Compound, System, Method, Remark, Result
a-InGaZnO4 at a low density of 5.24 g/cm³, "O atom (of a hydroxyl; neighbours Ga at 1.94 Å (which has 5 O), In at 2.31 Å (6 O); H at 0.968 Å; 0.97 Å from the defect) at interstitial H (charge +1; as a hydroxyl; nearest metals Ga at 2.4 Å, Ga at 2.6 Å, In at 2.8 Å, In at 3.1 Å and Zn at 3.3 Å), broadened by 1 eV, energy scale aligned to the experimental peak of ZnO", r²SCAN with a full core hole, such values missed their lab check; a learned potential made the glass; includes a lasting rearrangement of the glass, onset of the O K-edge absorption (where the cross-section reaches 0.25 Mb) 533.41 eV; centroid of the O K-edge absorption (over 528 to 548 eV) 539.25 eV; peak energy of the O K-edge absorption (1st of 4 peaks) 535.1 eV; peak energy of the O K-edge absorption (2nd of 4 peaks) 537.6 eV; peak energy of the O K-edge absorption (3rd of 4 peaks) 540.4 eV; peak energy of the O K-edge absorption (4th of 4 peaks) 545.5 eV
non-crystalline In-Ga oxide of metal composition In:Ga = 1:2, "O atom (neighbours Ga at 1.82 Å (which has 4 O), Ga at 1.84 Å (4 O); 3.78 Å from the defect) at an O vacancy (charge 0; the missing O was bonded to 2 In and 1 Ga; nearest metals In at 1.6 Å, Ga at 1.8 Å, In at 2.7 Å, Ga at 3.0 Å and Ga at 3.3 Å), broadened by 1 eV, energy scale aligned to the experimental peak of ZnO", LAK with a full core hole on r²SCAN geometries, such values missed their lab check; a learned potential made the glass, onset of the O K-edge absorption (where the cross-section reaches 0.25 Mb) 531.85 eV; centroid of the O K-edge absorption (over 528 to 548 eV) 538.19 eV; peak energy of the O K-edge absorption (1st of 2 peaks) 533.5 eV; peak energy of the O K-edge absorption (2nd of 2 peaks) 535.6 eV
amorphous In-Ga oxide (In:Ga = 2:1), "O atom (neighbours Ga at 1.92 Å (which has 5 O), In at 2.04 Å (5 O), In at 2.13 Å (5 O)), defect-free, quenched sample 3, 1 eV broadening, energy scale calibrated to ZnO's measured peak", r²SCAN with a full core hole, such values missed their lab check; a learned potential made the glass, onset of the O K-edge absorption (where the cross-section reaches 0.25 Mb) 531.30 eV; centroid of the O K-edge absorption (over 528 to 548 eV) 539.01 eV; peak energy of the O K-edge absorption (1st of 5 peaks) 532.6 eV; peak energy of the O K-edge absorption (2nd of 5 peaks) 534.7 eV; peak energy of the O K-edge absorption (3rd of 5 peaks) 537.6 eV; peak energy of the O K-edge absorption (4th of 5 peaks) 539.6 eV